Simulation summary

| Compound | System | Method | Remark | Result |
|---|---|---|---|---|
| monolayer PtSe2 on a polar monolayer of α-In2Se3-type Ga2S3 | 1×1 on 1×1 cells, the polar layer strained to fit, the polar layer's dipole away from PtSe2, which lies on its sixfold side | rev-vdW-DF2 with spin-orbit coupling | not checked against measurements | valence band offset (PtSe2's edge minus the polar layer's) 1.437 eV; valence band edge of PtSe2 relative to the vacuum below the polar layer -4.408 eV |
| a stack of amorphous Al2O3 on amorphous InGaZnO4 | interface 1 | TASK | one small model of the interface; the same calculation in HSE06 missed its lab check | valence band offset (VBM of amorphous InGaZnO4 less that of amorphous Al2O3) -0.29 eV; conduction band offset (CBM of amorphous Al2O3 less that of amorphous InGaZnO4) 3.94 eV |
| a stack of SiO2 on Si(111) | interface 2 | TASK | one small model of the interface; the same calculation in HSE06 missed its lab check | valence band offset (VBM of Si less that of amorphous SiO2) 3.40 eV; conduction band offset (CBM of amorphous SiO2 less that of Si) 4.09 eV |
| a stack of orthorhombic Hf0.5Zr0.5O2(100) on amorphous Al2O3 | interface 2 | r2SCAN | one small model of the interface; the same calculation in HSE06 missed its lab check | valence band offset (VBM of orthorhombic Hf0.5Zr0.5O2 less that of amorphous Al2O3) -0.55 eV; conduction band offset (CBM of amorphous Al2O3 less that of orthorhombic Hf0.5Zr0.5O2) 0.47 eV |
| stack of SiO2 on Si3N4 | interface no. 1 | r2SCAN | one small model of the interface; the same calculation in HSE06 missed its lab check | valence band offset (VBM of amorphous Si3N4 less that of amorphous SiO2) 2.19 eV; conduction band offset (CBM of amorphous SiO2 less that of amorphous Si3N4) 0.62 eV |
| stack of Al2O3 on As-terminated GaAs(001) | interface 2, the lower As-terminated (001) face of GaAs against Al2O3 | r2SCAN | one small model of the interface; the same calculation in HSE06 missed its lab check | valence band offset (VBM of GaAs less that of amorphous Al2O3) 3.05 eV; conduction band offset (CBM of amorphous Al2O3 less that of GaAs) 0.47 eV |
| stack of HfO2/SiO2 on Si0.75Ge0.25(001) strained to Si | interface 3, the second interface of SiO2 with HfO2 | r2SCAN | one small model of the interface; the alloy is an ordered stand-in; the same calculation in HSE06 missed its lab check | valence band offset (VBM of amorphous SiO2 less that of amorphous HfO2) -0.56 eV; conduction band offset (CBM of amorphous HfO2 less that of amorphous SiO2) -1.36 eV |
| ZrO2 on Si(001) with a SiO2 interlayer | interface 3, the second interface of SiO2 with ZrO2 | HISS | one small model of the interface; the same calculation in HSE06 missed its lab check | valence band offset (VBM of amorphous SiO2 less that of amorphous ZrO2) -0.66 eV; conduction band offset (CBM of amorphous ZrO2 less that of amorphous SiO2) -2.03 eV |
| a stack of SiO2 on the polar faces of 4H-SiC (model 2) | interface 2, the C face, (000-1), of 4H-SiC against SiO2 | r2SCAN | one small model of the interface; the same calculation in HSE06 missed its lab check | valence band offset (VBM of 4H-SiC less that of amorphous SiO2) 2.28 eV; conduction band offset (CBM of amorphous SiO2 less that of 4H-SiC) 1.48 eV |
| ZrSe2/In2S3 heterobilayer with polar α-In2Se3-type In2S3 | 1×1-on-1×1 heterostructure, misfit strain in the polar layer, its tetrahedral side in contact, its dipole directed toward ZrSe2 | r2SCAN+rVV10 | not checked against measurements | valence band offset (ZrSe2's edge minus the polar layer's) -0.363 eV; valence band edge of ZrSe2 relative to the vacuum below the polar layer -7.659 eV; conduction band edge of ZrSe2 relative to the vacuum below the polar layer -6.830 eV |
| stack of HfO2/nitrided SiO2 on Si(001) | interface 4, the lower (001) face of Si against SiO2 | TASK | one small model of the interface; the same calculation in HSE06 missed its lab check | valence band offset (VBM of Si less that of amorphous SiO2) 3.73 eV; conduction band offset (CBM of amorphous SiO2 less that of Si) 3.77 eV |
| stack of HfO2 on In-terminated InP(001) | interface 2, the lower cation-terminated (001) face of InP against HfO2 | r2SCAN | one small model of the interface; the same calculation in HSE06 missed its lab check | valence band offset (VBM of InP less that of amorphous HfO2) 1.10 eV; conduction band offset (CBM of amorphous HfO2 less that of InP) 2.34 eV |
| thin-film stack with amorphous HfO2 over amorphous Al2O3 | interface no. 1 | r2SCAN | one small model of the interface; the same calculation in HSE06 missed its lab check | valence band offset (VBM of amorphous HfO2 less that of amorphous Al2O3) 0.10 eV; conduction band offset (CBM of amorphous Al2O3 less that of amorphous HfO2) -0.17 eV |
| stack of amorphous SiO2 on monolayer MoS2 | interface no. 1 | TASK | one small model of the interface; the same calculation in HSE06 missed its lab check | valence band offset (VBM of monolayer MoS2 less that of amorphous SiO2) 2.31 eV; conduction band offset (CBM of amorphous SiO2 less that of monolayer MoS2) 4.42 eV |
| MoS2 monolayer on a polar CuInP2Se6 monolayer | 2×2 MoS2 on the Cu-free side of a 1×1 polar layer, the latter strained to match with its dipole pointing away from the interface | r2SCAN+rVV10 | not checked against measurements | valence band offset (MoS2's edge minus the polar layer's) -0.133 eV; valence band edge of MoS2 relative to the vacuum below the polar layer -5.647 eV; conduction band offset (MoS2's edge minus the polar layer's) 0.075 eV; conduction band edge of MoS2 relative to the vacuum below the polar layer -3.931 eV |
| BN/In2Te3 heterobilayer with polar α-In2Se3-type In2Te3 | √3×√3 on 1×1 cells, rotated by 30°, the polar layer strained to fit, the polar layer's dipole towards BN, which lies on its fourfold side | HSE06 on r2SCAN+rVV10 geometries | not checked against measurements | valence band offset (BN's edge minus the polar layer's) -1.855 eV; valence band edge of BN relative to the vacuum below the polar layer -7.828 eV |